LuB2C (Pbam), r2SCAN cell and atomic positions, with b > a > c
functional: LAK
areal ballistic conductance for transport normal to the (111) plane: 0.453 ×10¹⁵ S/m²